Calculated properties

Task: estimate the HSEsol result for MgZn3S4 in #121.
Answer: magnetic moment per atom 0.0 μ_B/atom